First-principles data

Formula & Symmetry & Case & Method & Result \\
\hline
monoclinic GaAlO3 & C2/m & - & MACE-MPA-0 (machine-learned potential) & cell volume per atom 10 Å³/atom \\
Br2 Cl1 Cs1 Sc1 & P4/mmm & +2.25% equibiaxial strain in (110) & PBEsol & cell volume per atom 30 Å³/atom \\
Co2 Ni1 Pt1 & I4/mmm & at the lattice parameters of Co2NiCu & PBEsol & average DOS within approximately ±0.2 eV of the Fermi level 1.008 states/eV per atom; mean Fermi speed 3.312 10⁵ m/s; electron spin polarization in an energy window around EF -56.31 %; highest spin magnetic moment among all atomic sites 1.617 μB \\
Al2 As3 In1 & Cm & - & MACE-MPA-0 (machine-learned potential) & Debye temperature ΘD from the average sound velocity 296.2 K \\